First-principles data

Formula  Symmetry  Case  Functional  Result
ScGa$_{2}$AlO$_{6}$  R3, rhombohedral  -3% biaxial strain in the (0001) plane, other dimensions held  PBEsol  nearest-neighbor distance averaged over all atoms 1.883 angstrom; minimum distance from Al to its nearest neighbors 1.850 angstrom; distance from Al to its farthest first-shell neighbor 1.943 angstrom
potassium tetrafluorocobaltate(II)  I4/mmm, tetragonal  on the lattice of K2MnF4  PBEsol  nearest-neighbor distance averaged over all atoms 2.225 angstrom; mean distance between the cobalt site and the 6 closest atoms 2.045 angstrom